r2SCAN+rVV10 gives the reaction Si2H6(g) + H* → SiH3* + SiH4(g) (exchange with a surface group; the molecule's Si atom gives one of its own H atoms to the leaving group, and takes the surface's) at a surface Sn atom next to Ge on H-covered Ge(001)-2×1 (2.56 nm² simulation cell) a TS distance between the Si and Sn atoms that become bonded of 3.35 angstrom, a distance between Si and H at the transition state, the shorter of two bonds the reaction forms of 1.60 angstrom, a distance between Si and H at the transition state, the longer of two bonds the reaction forms of 2.46 angstrom, a TS bond length of the Si–Si bond that is cleaved of 2.53 angstrom, a transition-state interatomic distance of the Si–H bond broken in the reaction of 1.75 angstrom and a transition-state interatomic distance of the Sn–H bond broken in the reaction of 1.74 angstrom.